Computed values

| formula | symmetry | system | method | computed Eg [eV] |
|---|---|---|---|---|
| Ir2Ni | P-3m1 | +0.75% biaxial strain in the (11-20) plane | PBEsol+DMFT | 0.0 |